At the DFT-LDA level, a Pb dopant on a Ta site (site 1 of 2) in hafnium tantalum niobium carbide (Hf2Ta3NbC6) (P2/m) (substitution level 1/6) (remark: doubtful: it includes the strain energy of another functional's geometry) shows a substitution energy of 7.9 eV.
According to GGA-PBE, a Pb dopant on a Bi site in α-bismuth ferrite (substitution level 1/6) has a substitution energy of 0.8 eV.
According to MACE-MPA-0 (machine-learned potential), a Se dopant on a S site (next to 3 Sn) in zirconium tin sulfide (ZrSn3S8) (R-3m) (substitution level 1/16) has a substitution energy of 0.1 eV.
According to AM05, O substituting for N (site 1 of 2) in β-Si3N4 (P63/m) (1 in 16) (remark: doubtful: it includes the strain energy of another functional's geometry) has a substitution energy of 1.3 eV.
According to PET-OMat-S (machine-learned potential), a Sn dopant on a Ga site in gallium aluminum oxide (GaAlO3) (R32) (substitution level 1/8) has a substitution energy of 2.2 eV.
At the r²SCAN level, a Te dopant on an I site in AsHg2I (R3m) (substitution level 1/7) shows a substitution energy of 0.0 eV.
At the MACE-MPA-0 (machine-learned potential) level, Se substituting for As (site 1 of 4) in In5PAs4 (Cm) (1 in 12) shows a substitution energy of -0.2 eV.
At the TPSS level, a Pb dopant on an Al site (next to 1 As and 3 Sb) in Al3AsBiSb (P3m1) (substitution level 1/12) (remark: doubtful: it includes the strain energy of another functional's geometry) shows a substitution energy of 1.4 eV.
According to PET-OMat-S (machine-learned potential), a Ga dopant on a Sn site in S2SnTe2Ti (P3m1) (substitution level 1/4) (remark: doubtful: it includes the strain energy of another functional's geometry) has a substitution energy of -0.4 eV.
At the rSCAN level, an O dopant on a B site in hexagonal hafnium diboride (substitution level 1/16) (remark: doubtful: it includes the strain energy of another functional's geometry) shows a substitution energy of 1.8 eV.
At the r²SCAN level, Hf substituting for Ti (site 1 of 2) in Ti3W3C5 (Cm) (1 in 9) (remark: doubtful: it includes the strain energy of another functional's geometry) shows a substitution energy of 0.3 eV.
At the DFT-LDA level, a Zn dopant on a Ga site (site 2 of 4) in As4CdGa4Se (Cm) (substitution level 1/12) (remark: doubtful: it includes the strain energy of another functional's geometry) shows a substitution energy of 0.7 eV.